Computed values

According to r2SCAN, HfCoGa₅ [P4/mmm] has a D_calc of 8.88 g cm⁻³, a signed distance to the hull of all other phases (positive above) of -20 meV per atom, a crystal binding energy relative to isolated atoms of 3.96 eV atom⁻¹ and a DOS at the Fermi level of 0.32 per eV per atom.